Computed values

## InAl4 (I4/mmm), (110) surface, slab thickness = 6.3 Å
DFT-PBE results
remark: doubtful
N(E) within ~0.2 eV of EF: 0.465 states/eV per atom